First-principles data

DFT-r2SCAN predicts that SrCu<sub>4</sub>F<sub>12</sub> [Im-3] has an E<sub>f</sub> of -2.18 eV/atom. r²SCAN+rVV10 predicts that FeNbTe<sub>5</sub> [P2<sub>1</sub>/m] has an E<sub>f</sub> of -0.27 eV/atom. DFT-r2SCAN predicts that Ag<sub>5</sub>VS<sub>4</sub>Br<sub>2</sub> [Amm2] has an E<sub>f</sub> of -0.47 eV/atom. DFT-r2SCAN gives LaCdSnH [P4/nmm] an E<sub>f</sub> of -0.65 eV/atom.